According to r2SCAN, Ba2Pd3Sn5 (space group Ibam) has a DOS(EF) of 0.38 per eV per atom.
According to r2SCAN, Zn₈Ag₃Sr₃ (space group Immm, orthorhombic) has an interband contribution to ε2 at 3 eV of 6.4 and an interband contribution to ε2 at 5 eV of 3.6.
At the r2SCAN level, ZnAuTi (space group P6̄2m, hexagonal) shows a magnetization of 0.053 T and a Fermi-level spin polarization of 4 %.
According to r2SCAN, In₄CuPt₂ (space group R3̄m, rhombohedral) has a N(EF) including spin-orbit coupling of 0.40 per eV per atom.